First-principles data

With optB88-vdW, we obtain for an indium-for-silicon substitution (In$_\text{Si}$) in B20 nickel monosilicide (space group P2$_{1}$3) (site fraction 1/16) (remark: doubtful: it includes the strain energy of another functional's geometry) an energy of substitution of 0.64 eV.

Calculations on a vanadium-for-silicon substitution in pyrite-type SiN$_{2}$ (site fraction 1/16) with DD-PBE0 (remark: doubtful) yield a theoretical largest energy gap near the Fermi level of 2.371 eV and a theoretical energy of the lowest unoccupied state relative to the highest occupied state of 2.371 eV.

With GGA-PBEsol, we obtain for an antimony-for-titanium substitution (Sb$_\text{Ti}$) in calcium titanium oxide (CaTi$_{2}$O$_{4}$) (space group Cmcm) (site fraction 1/12) an electronic density of states near the Fermi level (within about 0.4 eV) of 0.415 states/eV per atom.

With r2SCAN meta-GGA, we obtain for the (100) surface plane of Pt$_{2}$Pd$_{2}$Ni$_{5}$ intermetallic (space group C2/m) (20.8 Å thick layer) a magnetic moment of 0.62 μB/atom.

Calculations on Ta$_{3}$V$_{3}$Pt$_{2}$ intermetallic (space group R32) with AM05 (remark: doubtful: it includes the strain energy of another functional's geometry) yield an excess enthalpy over a mechanical mixture of Pm$\bar{3}$n V$_{3}$Pt and Pm$\bar{3}$n Ta$_{3}$Pt of 15.02 meV per atom.

Calculations on a gallium-for-silicon substitution (Ga$_\text{Si}$) in dimagnesium silicate (space group P$\bar{3}$m1) (site fraction 1/6) with r2SCAN meta-GGA yield a unit cell dimension a of 5.941 Å, a c lattice constant of 4.829 Å, an average nearest-neighbor distance at the 4-coordinate dopant site of 1.848 Å and an atomic volume change ΔΩ/Ω$_{0}$ of 1.158 %.

With r2SCAN meta-GGA, we obtain for an arsenic-for-antimony substitution (As$_\text{Sb}$) in calcium palladium antimonide (Ca$_{6}$PdSb$_{2}$) (space group P$\bar{6}$2m) (site fraction 1/6) a unit cell dimension a of 8.261 Å, a c lattice constant of 4.526 Å, an average nearest-neighbor distance at the 9-coordinate dopant site of 3.243 Å and an atomic volume change ΔΩ/Ω$_{0}$ of -1.666 %.

With r2SCAN meta-GGA, we obtain for Sn substituting for Ge in NaGeSbO5 (space group C2/c) (1 in 6) an energy of substitution of 1.21 eV.

Calculations on the (100) surface of CoNi (space group Pnma) (8.5 Å film) with rev-vdW-DF2 (remark: doubtful: it includes the strain energy of another functional's geometry) yield a surface energy σ of 2.54 J/m².

Calculations on a neutral gallium self-interstitial (Ga$_\text{i}$) in indium gallium aluminum phosphide (InGa$_{3}$Al$_{2}$P$_{6}$) (space group C222) (24-atom supercell, referenced to the pure elements) with GGA-PBEsol yield a formation energy E$_{f}$ of 3.31 eV.

Calculations on the diindium selenide(11$\bar{2}$0) surface (space group P$\bar{3}$m1) (8.1 Å thick layer) with r2SCAN meta-GGA yield a WF of 3.92 eV.

Calculations on the (110) surface plane of Ca$_{3}$MgIn$_{4}$ intermetallic (space group P4/mmm) (7.9 Å thick layer) with HSE06 hybrid DFT yield a theoretical band gap E$_{g}$ of 0.00 eV.

With vdW-DF3-opt2, we obtain for the (001) surface of Sc3BiTe2 (space group Immm) (18.6 Å film) an electronic density of states near the Fermi level (within about 0.2 eV) of 0.809 states/eV per atom.

With HSE12s, we obtain for a cadmium-for-zinc substitution (Cd$_\text{Zn}$) (site 2 of 3) in Y$_{2}$AgZn$_{4}$Al$_{3}$ intermetallic (space group C222) (site fraction 1/12) (remark: doubtful) an electronic density of states near the Fermi level (within about 0.4 eV) of 0.321 states/eV per atom.

Calculations on a magnesium-for-tin substitution (Mg$_\text{Sn}$) in ordered chalcopyrite zinc tin diphosphide (site fraction 1/10) with HSE06 hybrid DFT yield a theoretical largest energy gap near the Fermi level of 1.637 eV and a theoretical energy of the lowest unoccupied state relative to the highest occupied state of 0.000 eV. In experiments on undoped ZnSnP2 (chalcopyrite, I-42d), the band gap is 1.66 eV (at Γ).

Calculations on the (001) surface of WV2O6 (space group P42/mnm) (12.9 Å film) with BEEF-vdW yield a WF of 4.09 eV.